r²SCAN+rVV10 predicts that acetylacetone (enol) adsorbed on bare CoSi2(111), ending in a Si-Co-Si trilayer (coverage 0.91 per nm², intact) has a shortest bond from adsorbate C to surface Si of 2.11 Å, a shortest bond from adsorbate C to surface Co of 2.08 Å, a shortest bond from adsorbate O to surface Si of 1.70 Å, a largest-magnitude change in C-O bond length on adsorption (signed) of 0.223 Å, a largest change in C-C bond length on adsorption of 0.083 Å and a largest-magnitude change in O-H bond length on adsorption (signed) of -0.025 Å.

rev-vdW-DF2 predicts that cyclo[CCHCHCHCHCH]* on Si-terminated tetragonal WSi₂(112) has a shortest C–Si bond length between adsorbate and surface of 1.89 Å and a largest C-C bond length inside the adsorbate of 1.41 Å.

rev-vdW-DF2 gives CCN(ads) on Si-terminated TiSi₂(111), C54 phase (remark: the surface itself rearranges) a shortest C–Si bond length between adsorbate and surface of 1.90 Å, a shortest C–Ti bond length between adsorbate and surface of 2.24 Å, a shortest N–Si bond length between adsorbate and surface of 1.74 Å, a shortest N–Ti bond length between adsorbate and surface of 2.00 Å, a carbon–carbon bond length in the adsorbate of 1.48 Å and a r(C–N) within the adsorbate of 1.39 Å.

rev-vdW-DF2 gives CH₃N(CH₃)CH₂C(CH₃)O on the Si-terminated (111) surface of NiSi₂ a shortest C–Si bond length between adsorbate and surface of 2.06 Å, a shortest O–Si bond length between adsorbate and surface of 1.71 Å, a shortest N–Si bond length between adsorbate and surface of 2.07 Å, a largest C-C bond length inside the adsorbate of 1.54 Å, a r(C–O) within the adsorbate of 1.45 Å and a maximum C–N bond distance in the adsorbate of 1.51 Å.

rev-vdW-DF2 gives CH3 adsorbed on Si-terminated ZrSi2(021) (axes c < a < b) a shortest C–Si bond length between adsorbate and surface of 1.93 Å, a shortest C–Zr bond length between adsorbate and surface of 2.79 Å, a shortest H–Zr bond length between adsorbate and surface of 2.27 Å and a maximum C–H bond distance in the adsorbate of 1.13 Å.

rev-vdW-DF2 predicts that HCO adsorbed on Si-terminated tetragonal MoSi2(112) has a shortest C–Si bond length between adsorbate and surface of 1.90 Å, a shortest C–Mo bond length between adsorbate and surface of 2.31 Å, a shortest O–Si bond length between adsorbate and surface of 1.69 Å, a r(C–H) within the adsorbate of 1.10 Å and a r(C–O) within the adsorbate of 1.42 Å.

RPBE gives C2H2 adsorbed on bare NiSi(010), in the setting Pnma, whose b is the shortest axis (coverage 0.89 per nm², intact) (remark: the thin slab distorts; the surface is metastable, as it has a lower form) a shortest bond from adsorbate C to surface Si of 1.90 Å.

rev-vdW-DF2 gives CHCHCH adsorbed on Si-terminated MnP-type RhSi(011) (axes b < a < c) a shortest C–Si bond length between adsorbate and surface of 1.85 Å, a shortest C–Rh bond length between adsorbate and surface of 2.24 Å, a maximum C–H bond distance in the adsorbate of 1.10 Å and a largest C-C bond length inside the adsorbate of 1.46 Å.